Calculated properties

T′-La2PdO4 in I4/mmm, No. 139, at 6 GPa by r²SCAN → (V − V_0)/V_0 -4.013 %
Mg2CaHgO4 in R3m, No. 160, at 5 GPa by PBE+D3(BJ) → (V − V_0)/V_0 -3.424 %